Formula	Symmetry	Functional	Remark	Alloy formation enthalpy from the P21/c parent compounds RhAsP and CoAsP [meV per atom]
CoRhAs<sub>2</sub>P<sub>2</sub>	Pc, #7	optPBE-vdW	doubtful: it includes the strain energy of another functional's geometry	18.64